First-principles data

Task: estimate the HSE06 hybrid DFT result for In6GaN7 (space group I-4m2).
Answer: computed widest gap near the Fermi level 0.717 eV and computed gap between filled and empty levels 0.717 eV

Task: estimate the SevenNet-0 (machine-learned potential) result for Ba2TaO4 (space group I4/mmm).
Answer: energy of formation -2.83 eV per atom